[r²SCAN] Ge5Sb3 [#221] (remark: doubtful: the cell and its end members may not have kept one structure): enthalpy of mixing ΔH_mix with respect to pure R-3m antimony and R-3m germanium = 42.87 meV atom⁻¹